Computed values

PBEsol run on B at a Σ = 11 (113)[1-10] symmetric tilt GB in body-centred cubic W, one solute atom per 1.00 nm² (remark: only its sign in r2SCAN was checked against measurements) finished: Rice-Wang change in the work of separation per solute atom (negative if embrittling) (solute left where the cleavage finds it) = 0.82 eV
r²SCAN+rVV10//rev-vdW-DF2 run on CH3CH2OH* → CH2CH2OH* + H* step on the (0001) facet of Ru precovered with 1.3 hfac per nm², 1.59 nm² cell, hfac: hexafluoroacetylacetonate (remark: the same calculation in rev-vdW-DF2 missed its lab check on clean surfaces' barriers; the clean surface's cell may differ in width) finished: energy of the transition state less that on the clean surface, both relative to the gas = -0.28 eV
r²SCAN run on AsGa (space group F-43m), Ti substituting for Ga at the As core of a 90° Shockley partial, Burgers vector 1/6⟨112⟩, line along ⟨110⟩, glide plane (111), core structure: glide set, with the double-period reconstruction, one defect per 16.0 Å of line finished: distance from Ti to its nearest atom (at the core, charge -1) = 2.35 Å, Löwdin charge of Ti (at the core, charge -1) = 0.88 e, Hirshfeld moment of Ti (at the core, charge -1) = 0.18 μB, distance of its best site from the core's centre (charge -1) = 0.5 Å, excess Voronoi volume of its best site in the clean core (charge -1) = 3.0 %
r²SCAN+rVV10 run on bare bixbyite-type Sc2O3(111), reaction Sc(CH3COO)3* + 3 H* (on O) → Sc vacancy holding 3 H + Sc(CH3COO)3(g) at a top Sc atom (originally bonded to 5 O), 1.67 nm² cell (remark: not checked against measurements; a state may be metastable) finished: desorption energy of the etch product = 5.72 eV